Simulation summary

r2SCAN, against HSE06's band edges gives a copper interstitial (Cu(i)) in SrMg2O3 (Immm) a donor energy level below the bottom of the conduction band of 1.00 eV and an energy separation between the deepest defect level and the nearest band edge of 1.00 eV. r2SCAN, against HSE06's band edges gives a substitutional silicon impurity at the germanium site (Si(Ge)) in wollastonite-type CaGeO3 a donor energy level below the bottom of the conduction band of 4.73 eV and an energy separation between the deepest defect level and the nearest band edge of 0.69 eV. r2SCAN, against HSE06's band edges gives a substitutional iron impurity at the germanium site (Fe(Ge)) in MgCdGe2P4 (I-4) a donor energy level below the bottom of the conduction band of 1.74 eV, a defect acceptor level above the valence band edge of 0.55 eV and an energy separation between the deepest defect level and the nearest band edge of 0.59 eV. r2SCAN+rVV10, against HSE06's band edges gives a gallium interstitial (Ga(i)) in stannite-type Cu2ZnSiTe4 a donor energy level below the bottom of the conduction band of 0.02 eV and an energy separation between the deepest defect level and the nearest band edge of 0.02 eV. r2SCAN, against HSE06's band edges gives a substitutional nitrogen impurity at the oxygen site (N(O)) in brownmillerite-type Sr2In2O5 a donor energy level below the bottom of the conduction band of 1.79 eV, a defect acceptor level above the valence band edge of 1.38 eV, an energy separation between the deepest defect level and the nearest band edge of 0.93 eV, a defect-related photoluminescence (PL) peak energy of 0.54 eV and a classical barrier for nonradiative carrier capture of 0.09 eV. r2SCAN+rVV10, against HSE06's band edges gives interstitial Ni in MgCd4Se5 (I-4) a donor energy level below the bottom of the conduction band of 0.27 eV and an energy separation between the deepest defect level and the nearest band edge of 0.56 eV. a hydrogen-like model (on r2SCAN's band mass) gives interstitial Al in 2H-SiC (P63mc) (remark: a hydrogen-like estimate) a donor energy level below the bottom of the conduction band of 0.05 eV. r2SCAN+rVV10, against HSE06's band edges gives a cesium interstitial (Cs(i)) in Sn(SCN)F (Pnma) a donor energy level below the bottom of the conduction band of 0.95 eV and an energy separation between the deepest defect level and the nearest band edge of 0.95 eV. r2SCAN, against HSE06's band edges gives a fluorine interstitial (F(i)) in pyrochlore Sc2Si2O7 a donor energy level below the bottom of the conduction band of 3.99 eV, a defect acceptor level above the valence band edge of 1.68 eV and an energy separation between the deepest defect level and the nearest band edge of 1.68 eV. r2SCAN, against HSE06's band edges predicts that a lutetium self-interstitial (Lu(i)) in Lu3Al5O12 (Ia-3d) has a donor energy level below the bottom of the conduction band of 0.66 eV, a defect acceptor level above the valence band edge of 5.98 eV and an energy separation between the deepest defect level and the nearest band edge of 2.23 eV. r2SCAN, against HSE06's band edges gives interstitial Li in Bi2Mo3O12 (P21/c) a donor energy level below the bottom of the conduction band of 0.79 eV and an energy separation between the deepest defect level and the nearest band edge of 0.79 eV. a hydrogen-like model (on r2SCAN's band mass) gives interstitial Cl in Hg2Ge2AsP3 (C2) (remark: a hydrogen-like estimate) a donor energy level below the bottom of the conduction band of 0.00 eV and an energy separation between the deepest defect level and the nearest band edge of 0.00 eV. r2SCAN, against HSE06's band edges gives a substitutional rhodium impurity at the tantalum site (Rh(Ta)) in ferroelectric LiTaO3 a donor energy level below the bottom of the conduction band of 3.57 eV, a defect acceptor level above the valence band edge of 2.15 eV and an energy separation between the deepest defect level and the nearest band edge of 2.58 eV. r2SCAN, against HSE06's band edges gives a fluorine interstitial (F(i)) in ilmenite-type ZnGeO3 a donor energy level below the bottom of the conduction band of 1.90 eV, a defect acceptor level above the valence band edge of 2.52 eV and an energy separation between the deepest defect level and the nearest band edge of 1.90 eV. r2SCAN, against HSE06's band edges gives a substitutional thallium impurity at the hafnium site (Tl(Hf)) in Hf3TiO8 (I-42m) a donor energy level below the bottom of the conduction band of 4.23 eV, a defect acceptor level above the valence band edge of 0.93 eV, an energy separation between the deepest defect level and the nearest band edge of 0.93 eV, a defect-related photoluminescence (PL) peak energy of 2.74 eV and a classical barrier for nonradiative carrier capture of 1.22 eV.